Simulation summary

Crystal & Space group & Theory & Density of states within about 0.2 eV of the Fermi level [states/eV per atom] \\
\hline
lanthanum copper germanide (La$_3$CuGe$_3$) & Imm2 & HSE06 & 0.703 \\